## cubic strontium yttrium oxide [Fd3̄m, cubic]
r²SCAN results
hole self-trapping energy: 0.40 eV
depth of the in-gap state of the self-trapped hole: 1.38 eV